When CH₃CH₂OH* → CH₂CH₂OH* + H* on Ir(111) already carrying 7.8 × 10¹⁴ CO/cm² (in-plane cell area 1.03 nm²) is calculated with harmonic transition-state theory on rev-vdW-DF2 (remark: this method missed its lab check on clean surfaces' barriers; the layer rearranges into a higher form than its reference, and a lower one may exist; the barrier may be too high, as the path starts above the reactants' lowest state), the log10 kf(200 °C) in s⁻¹ is 0.4, the log10 kf(300 °C) in s⁻¹ is 2.4, the log10 kf(400 °C) in s⁻¹ is 3.8 and the log10 kb (s⁻¹ per site, unit coverages) at 300 °C is 6.4.